Computed values

When Ga2AgAsSe2 in I-4m2 is calculated with MACE-MPA-0 (machine-learned potential), the B0 is 51 GPa.